DFT results

## La–Ce co-doped polar o-phase Hf0.5Zr0.5O2 (Pca2_1) with La on 6.25% and Ce on 3.12% of cation sites, compensated by vacancies on 1.56% of O sites, zero pressure, single Zr15Hf14La2CeO63 SQS realization, uniform (no nucleation or domain walls) switching via Pbcm with through-plane O displacement past the cations
HSE06 on r²SCAN+rVV10 geometries results
remark: not checked against measurements
energy barrier for polarization reversal: 164.5 meV per formula unit

## polar orthorhombic (Pca21) HfO2 with La on 6.25% of the cation sites and P on 6.25% of the cation sites, zero external stress, single Hf28La2P2O64 SQS cell, concerted ferroelectric switching via tetragonal geometry
DFT (LDA) results
remark: not checked against measurements; the polar phase is strongly distorted; the tetragonal structure is no minimum here, so the path may pass by others
energy barrier for polarization reversal: 40.7 meV per formula unit
energy of the switched state relative to the initial state, with the dopant sites unchanged: -22.5 meV per formula unit
spontaneous polarisation along c, taken as half the switched charge: 38.1 μC/cm2